| crystal | case | functional | remark | reactive adsorption energy from the gas (negative if exothermic) [eV] |
|---|---|---|---|---|
| GaMe3 adsorbed on Si(100)-(2×1), with one F on each dimer atom | coverage 0.85 per nm², reacted: split into GaC2H6 (on Si) and CH3 (on Si), 1 Ga-C bond opened | r2SCAN+rVV10 | not checked against measurements; other products may be lower | -1.22 |